First-principles data

DFT (r2SCAN) gives TeSeO4 (space group Ima2) a bulk modulus of 35 GPa.
DFT (r2SCAN) predicts that the hexagonal Al3 Ir1 Zr2 (101̄0) surface (space group P6₃/mmc, hexagonal) has a surface energy of 1.70 J/m².
DFT (r2SCAN) predicts that the (301) surface of Pt3Ge (space group I4/mcm) has a work function of 5.02 eV.
r²SCAN+rVV10 predicts that rhombohedral Ho2 Li2 Zn15 (space group R3̄m, rhombohedral) has a theoretical density of 7.61 g cm⁻³, an energy relative to competing phases of -6 meV atom⁻¹ and a DOS at E_F of 0.32 per eV per atom.